Simulation summary

MgLa2O4 (Cmce), (110) surface, 10.0 Å film; GGA-PBEsol; ionisation energy: 4.75 eV
(110) orthorhombic dizinc stannate surface (Cmmm), 4.8 Å thick; GW (G0W0@r2SCAN); calculated Eg^dir: 4.465 eV
(100) tetragonal LiSrBi surface (P4/nmm), 4.8 Å thick; PBEsol+D3; EA: 2.58 eV
(11-20) hexagonal LaTaSi3 surface (P63/mmc), 6.2 Å thick; PET-OMAD-S (machine-learned potential); surface formation energy: 1.65 J/m2
CsCl-type iron monoaluminide; PBEsol+DMFT; maximum long-time d-shell magnetic moment in the paramagnetic phase: 0.572 μ_B; largest instantaneous d-shell moment m_inst: 1.725 μ_B
tetragonal Cr3Rh4 (I4/mmm); HSE; calculated electronic band gap: 0.00 eV
orthorhombic LaPd2Ge (Pnma); GGA-PBEsol; density of states within about 0.4 eV of the Fermi energy: 0.421 states/eV per atom
orthorhombic calcium metagermanate perovskite, P atom occupying an O lattice site (4-fold site), 1 of 24 replaced; HSE; calculated widest band gap in the vicinity of the Fermi level: 2.196 eV; calculated energy gap between occupied and unoccupied states: 2.196 eV; total spin magnetic moment of the cell: 1 μ_B; largest on-site spin moment: 0.430 μ_B
cubic Mg2Sc6O (Fm-3m), Mn atom occupying a Mg lattice site, 1 of 8 replaced; HSE; density of states within about 0.4 eV of the Fermi energy: 0.619 states/eV per atom; spin polarization ratio near the Fermi energy: 7.84 %; total spin magnetic moment of the cell: 0.986 μ_B; largest on-site spin moment: 4.395 μ_B
(110) tetragonal Sc3HfCu2 surface (P4/mmm), 9.0 Å thick; HSE (remark: doubtful: it includes the strain energy of another functional's geometry); surface formation energy: 1.34 J/m2
rhombohedral lead(II) zirconate (R3c); HSE; calculated electronic band gap: 4.22 eV
tetragonal trinickel silicide (I4/mmm), neutral Ni monovacancy (site 3 of 3), cell size N_atoms = 32; GGA-PBEsol; density of states within about 0.4 eV of the Fermi energy: 0.895 states/eV per atom
rhombohedral K4PtP2 (R-3m), Sr atom occupying a K lattice site (6-fold site), 1 of 16 replaced; r2SCAN+rVV10 (remark: doubtful: a missing or small moment may come from starting with too little spin, or none); density of states within about 0.4 eV of the Fermi energy: 0.632 states/eV per atom
orthorhombic ordered Sn0.5SiGe1.5C (Pmm2); SCAN (remark: doubtful: it includes the strain energy of another functional's geometry); enthalpy of formation: 0.57 eV/atom
orthorhombic Ti3GeO8 (Cmmm); GFN1-xTB (tight binding); calculated widest band gap in the vicinity of the Fermi level: 1.747 eV; calculated energy gap between occupied and unoccupied states: 1.747 eV
cubic MgScPtCu (F-43m); HSE; density of states within about 0.4 eV of the Fermi energy: 0.469 states/eV per atom